First-principles data

Crystal & Case & Theory & Remark & Stable charge with the Fermi level at the VBM of amorphous Al2O3 [e] & Stable charge with the Fermi level at the CBM of amorphous Al2O3 [e] \\
\hline
oxygen-vacancy–nitrogen complex near the interface of an amorphous Al$_2$O$_3$ film on amorphous SiO$_2$ & 0.6 Å into the amorphous Al2O3 from interface 1 & r2SCAN meta-GGA & one site in one model; shallow levels aren't counted; includes a wider rearrangement of the stack & 2 & -1 \\